Q: What does r²SCAN with half a core hole give for an O atom (neighbours Ga at 1.84 Å (which has 4 O), In at 2.01 Å (4 O), In at 2.31 Å (6 O)) in amorphous phase of In-Ga-Zn-O with 2:1:3 cation stoichiometry (melt-quench model no. 6, without defects, 1 eV smearing, energy calibration from the experimental ZnO peak position) (remark: not checked against measurements; a learned potential made the glass)?
A: The peak cross-section of the O K-edge absorption (1st of 3 peaks) is 1.01 Mb, the peak cross-section of the O K-edge absorption (2nd of 3 peaks) is 0.84 Mb and the peak cross-section of the O K-edge absorption (3rd of 3 peaks) is 0.58 Mb.

Q: What does r²SCAN+rVV10 give for wurtzite-structure GaN containing 8.33 at.% lithium and 16.7 at.% zirconium relative to total cations (zero stress, single Ga36Zr8Li4N48 SQS, homogeneous polarization switching via the nonpolar h-BN-like phase)?
A: The mean travel of the anions relative to the cations is 1.205 Å and the effective charge of an anion over its travel is -3.01 e.

Task: estimate the DFT-PBEsol result for the band of the bend of OH bonded to Hf and Si (one mode per cell) at the reacting site after the step O-Hf(NEtMe)(OH)2* + H2O → O-Hf(OH)3* + HNEtMe (earlier: Hf(NEtMe)4 binds at O-H and loses NEtMe as HNEtMe, then H2O replaces the grafted group's NEtMe with OH, releasing HNEtMe (twice)) on α-cristobalite SiO2(101) with 4.9 single silanols per nm² (1.6 nm² cell) (remark: such values missed their lab check in r2SCAN+rVV10; the product may have lower forms).
Answer: harmonic wavenumber 955 cm-1

Q: What does transition-state theory on r²SCAN+rVV10 give for one Br atom on free-standing graphene with a divacancy whose 4 rim atoms are replaced by N and O in turn (remark: not checked against measurements; bonds of the sheet break open; the atom probably desorbs more easily than it passes; rough, by a factor of ten or more; no tunnelling)?
A: The log10 of the rate of crossing the barrier through the sheet in s⁻¹ (from where it lands, 25 °C) is -42.5, the log10 of the prefactor for crossing the barrier through the sheet in s⁻¹ (from where it lands, 25 °C) is 11.2, the log10 of the rate of crossing the barrier through the sheet in s⁻¹ (from where it lands, 400 °C) is -12.5 and the log10 of the prefactor for crossing the barrier through the sheet in s⁻¹ (from where it lands, 400 °C) is 11.3.

Task: estimate the rev-vdW-DF2 result for the reaction Ru(EtCp)(dmpd)* → Ru(EtCp)* + dmpd* on Ru(10-15) precovered with 5.9 CO per nm² (1.69 nm² cell, dmpd: 2,4-dimethylpentadienyl) (remark: this method missed its lab check on clean surfaces' barriers; the barrier may be too high, as the path starts above the reactants' lowest state; the clean surface was searched harder than the layer; only an estimate, as no saddle converged).
Answer: energy of the transition state less that on the clean surface, both relative to the gas 0.67 eV

Q: What does PBEsol on HSE06 geometries give for the Nb-Sn pair (Nb_Hf–Sn_Hf) in monoclinic hafnium oxide (space group P21/c) (charge -2, spin 1/2, about C1 symmetry, nucleus: O with 3 Hf at 2.07 to 2.32 Å and 1 Nb at 2.27 Å, 2.27 Å from the atom with the most spin) (remark: the sign means little, as η is near 1)?
A: The quadrupole coupling eQVzz/h of ¹⁷O is -1.26 MHz.

Task: estimate the r²SCAN on r²SCAN+rVV10 geometries result for one Xe atom in TiSi2O6 in the amorphous state (at one cell's bottleneck, in a ring of 4 Ti, 4 Si and 8 O atoms, centred 1.49 Å from the nearest atom of the undisturbed glass, closest contact Xe to O 2.76 Å) (remark: not checked against measurements; a learned potential made the glass; bonds of the glass change).
Answer: barrier to permeation (highest point of the easiest path through the glass, relative to the free gas) 3.35 eV

Task: estimate the one-shot HSE06 on r²SCAN+rVV10 orbitals and geometries result for a free-standing (-201) film of 6 cation layers cut from β (C2/m) Ga2O3 (indexed on a 12.2 × 3.0 × 5.8 Å cell, 2×1 cell, with 2 × (O added as a peroxide) on each face per 45 Å² cell) (remark: this method missed its lab check; the k-mesh can miss a band edge).
Answer: ionisation energy (from the bulk band edge, mean of both faces) 10.61 eV

Task: estimate the harmonic transition-state theory on optB88-vdW//rev-vdW-DF2 result for the bond-breaking step that turns adsorbed SiF2 into adsorbed SiF plus fluorine adatom on Co/Si-terminated CoSi2(110) (remark: the same calculation in rev-vdW-DF2 missed its lab check on barriers).
Answer: log10 of the forward rate constant in s⁻¹ (200 °C) 4.6, log10 of the forward rate constant in s⁻¹ (300 °C) 6.0, log10 of the forward rate constant in s⁻¹ (400 °C) 6.9, log10 of the backward rate constant in s⁻¹ (300 °C, per site at unit coverages) 5.8 and log10 of the reaction probability per collision from the gas (300 °C) 0.0

Q: What does RPBE give for C diffusion along the coincidence interface of Rh(111) with bcc Ta(110) (heterointerface cell of 6:5 surface cells at 19.5°, Ta lattice strained to fit by -0.4% and -2.4%) (remark: the same calculation in r2SCAN missed its lab check; an idealized interface; metastable, as the host can rebuild around the defect; the defect probably lies lower away from the interface)?
A: The activation energy including any defect formation (along [-101]) is 0.85 eV, the activation energy including any defect formation (along [1-21]) is 0.85 eV, the activation energy in the easiest direction minus the bulk's is -0.69 eV and the activation energy in the easiest direction minus the bulk's, plus the segregation energy is -1.56 eV.

Task: estimate the LAK on r²SCAN geometries result for an O atom (bonded to 4 In at 2.20 to 2.33 Å) in amorphous In-Zn-O with In:Zn = 2:1 (defect-free quenched configuration #4) (remark: such values missed their lab check; a learned potential made the glass).
Answer: quadrupole coupling C_Q of ¹⁷O -1.80 MHz

Task: estimate the G0W0@ωB97X-D3(BJ)//ωB97X-D3(BJ) result for gaseous Te(tBu)2 (name: bis(tert-butyl)tellurium) (remark: not checked against measurements).
Answer: binding energy of occupied level 8 (counted from the highest, with levels of like energy grouped) 13.9 eV, binding energy of occupied level 9 (counted from the highest, with levels of like energy grouped) 14.6 eV, binding energy of occupied level 10 (counted from the highest, with levels of like energy grouped) 15.0 eV, binding energy of occupied level 11 (counted from the highest, with levels of like energy grouped) 15.3 eV, binding energy of occupied level 12 (counted from the highest, with levels of like energy grouped) 15.7 eV and binding energy of occupied level 13 (counted from the highest, with levels of like energy grouped) 17.3 eV

Q: What does rev-vdW-DF2//r²SCAN+rVV10 give for the etch step (*Si)SiCl3 + H2O(g) → *SiH + SiCl3(OH)(g) (H2O breaking the last Si-Si back bond; once the site has reacted with 2 Cl2) on Si(100)-(2×1), with one Cl on each dimer atom (1.18 nm² cell) (remark: not checked against measurements; includes the strain of a crowded layer)?
A: The adsorption energy before reaction (negative if bound) is -0.16 eV.

Q: What does rev-vdW-DF2 give for AlHF* → AlH* + F* on the Al-terminated Ni2Al3(10-11) surface (remark: this method puts whole depositions too far uphill)?
A: The reaction energy (each species adsorbed separately) is -0.19 eV.

Task: estimate the optB88-vdW//rev-vdW-DF2 result for the elementary step Si3H8(ads) + I(ads) → SiH3SiH2SiH2(ads) + HI(ads) on Si-terminated TaSi2(10-12) at a precoverage of 6.5 I nm⁻² (1.53 nm² surface supercell) (remark: the same calculation in rev-vdW-DF2 missed its lab check on clean surfaces' barriers; the barrier may be too high, as the path starts above the reactants' lowest state; the surface itself rearranges; the layer rearranges into a higher form than its reference, and a lower one may exist; the search may have missed a lower arrangement of the layer; a lower path, on which other bonds change too, may exist; it binds differently on the clean surface; the clean surface's value is doubtful).
Answer: energy of the transition state less that on the clean surface, both relative to the gas 3.18 eV

Q: What does RPBE ΔSCF on r²SCAN+rVV10 geometries give for a C atom (bonded to 3 H and N; one of 8 alike) of intact adsorbed Hf(NMe2)4 on clean (010) face of orthorhombic NiSi (Pnma, shortest axis b) (adsorbate coverage of 0.44 per nm²) (remark: not checked against measurements; the thin slab distorts; the surface is metastable, as it has a lower form; partly dissociated, with a bond stretched by over 18%; a charge-transfer final state, so the main line may lie higher)?
A: The core-level C 1s binding-energy shift (relative to C bonded to 3 H and N in gaseous Hf(NMe2)4, a mean over 8 such atoms, after adding the adsorbate-free surface's work function) is -0.26 eV.

Q: What does r²SCAN ΔSCF on r²SCAN+rVV10 geometries give for an N atom (bonded to 2 C and Si, and to Ga of the surface) of intact adsorbed SiMe3(NMe2) on clean GaN(10-10) surface (adsorbate coverage of 1.01 per nm²) (remark: its lab check passed, but had no case like this; at best metastable, as a reacted form is lower)?
A: The core-level N 1s binding energy (from the vacuum level of the adsorbate-free surface, calibrated to one measured line) is 404.75 eV, the core-level N 1s binding-energy shift (relative to the substrate's own line) is 2.96 eV, the initial-state part of the N 1s shift (relative to the substrate's own line) is 1.94 eV and the final-state (screening) part of the N 1s shift (relative to the substrate's own line) is 1.02 eV.

Task: estimate the r²SCAN+rVV10//rev-vdW-DF2 result for MoO2Br2* → MoOBr2* + O* on the Si-terminated Mo5Si3(110) surface (remark: the same calculation in rev-vdW-DF2 missed its lab check; it probably has a faster way to split).
Answer: activation barrier from the adsorbed reactant 0.45 eV and energy of the transition state relative to the gas-phase reactant -2.88 eV

Q: What does r²SCAN ΔSCF on r²SCAN+rVV10 geometries give for a C atom (in C3H9Si; bonded to 3 H and Si; one of 3 alike) of the adsorbed product of the step N-H* + SiMe3(NMe2) → N-SiMe3* + HNMe2 on (10-10)-oriented AlN whose outermost Al atoms each carry one NH2 and whose outermost N atoms each carry one H (adsorbate coverage of 1.08 per nm²) (remark: not checked against measurements; the product may have lower forms)?
A: The initial-state part of the C 1s shift (relative to C bonded to 3 H and Si in gaseous SiMe3(NMe2)) is -0.25 eV.

Task: estimate the TASK result for a polar-face SiO2/4H-SiC structure with one Si atom near the interface replaced by V (in 4H-SiC, 1.3 Å from C-face SiO2/4H-SiC(000-1) interface 2, site coordinated by 4 C) (remark: one site in one model; shallow levels aren't counted; includes a wider rearrangement of the stack).
Answer: stable charge with the Fermi level at the VBM of 4H-SiC 1 e and stable charge with the Fermi level at the CBM of 4H-SiC -2 e

Q: What does r²SCAN+rVV10 give for the reaction N-H* + ZnMe2 → N-ZnMe* + CH4 (first ligand exchange) on NH2/NH-terminated β-Si3N4(0001) (6.0 and 6.0 nm⁻², respectively) (1.50 nm² surface cell)?
A: The H-C distance at the transition state (a bond that the reaction forms) is 1.44 Å, the Zn-N distance at the transition state (a bond that the reaction forms) is 2.18 Å, the N-H distance at the transition state (a bond that the reaction breaks) is 1.34 Å, the Zn-C distance at the transition state (a bond that the reaction breaks) is 2.25 Å and the lower bound on the transition state's imaginary frequency is 1387 cm-1.

Q: What does PBEsol on rescaled r²SCAN geometries give for an I interstitial defect (I_i) in palladium (space group Fm-3m) (in equilibrium with I2 at 1 bar, compound phases excluded) (remark: not checked against measurements; run without spin, though r2SCAN would give the crystal moments; the small cell strains the interstitial, raising its energy)?
A: The log10 of the solubility in I atoms per host atom (100 °C) is -65.2, the log10 of the solubility in I atoms per host atom (400 °C) is -38.0 and the log10 of the solubility in I atoms per host atom (800 °C) is -25.3.

Q: What does BEEF-vdW on rescaled rev-vdW-DF2 geometries give for subsurface interstitial P under the Al/Ni-terminated NiAl(110) surface (1.4 P atoms/nm², most stable site 2.15 to 4.3 Å deep) (remark: the same calculation in rev-vdW-DF2 missed its lab check on pure metals; a host atom moved far off its site; metastable, as a structure with a displaced host atom lies lower)?
A: The absorption energy (P taken from gaseous PH3 minus 3/2 H2, negative if exothermic) is 2.88 eV and the energy relative to P on the surface is 3.77 eV.

Q: What does hybrid DFT (HSE06) give for an N vacancy near the interface of Si2N2O on Si(001) (2.4 Å into the amorphous Si2N2O from interface 1, at a site bonded to 3 Si) (remark: one site in one model; one charge is only metastable; the defect moves or rebonds away from this site; this method missed its lab check; includes rebonding)?
A: The mass-weighted displacement ΔQ between the charge states (+1/-1) is 14.0 amu^½ Å.